With r²SCAN, we obtain for vacancy-mediated antimony diffusion in RhSi (space group Pnma) (Si-substitutional, in a pair with V_Si, axes chosen so that c > a > b) (remark: not checked against measurements) a binding energy of the solute–vacancy pair (positive values mean binding) of 0.41 eV.

Calculations on vacancy-mediated manganese diffusion in RuTi (space group Pm-3m) (replacing titanium, with a titanium-site vacancy as its partner) with PBEsol on r²SCAN geometries (remark: not checked against measurements; may not be converged with the cell's size) yield a binding energy of the solute–vacancy pair (positive values mean binding) of -0.20 eV.

Calculations on vacancy-mediated indium diffusion in Mo2C (space group Pbcn) (on the Mo site, paired with a V_Mo, axes a < c < b) with optB86b-vdW on r²SCAN geometries (remark: not checked against measurements) yield a binding energy of the solute–vacancy pair (positive values mean binding) of 0.74 eV.

With PBEsol on r²SCAN geometries, we obtain for vacancy-mediated yttrium diffusion in HfN (space group Fm-3m) (replacing hafnium, with a hafnium-site vacancy as its partner) (remark: not checked against measurements) a binding energy of the solute–vacancy pair (positive values mean binding) of 0.03 eV.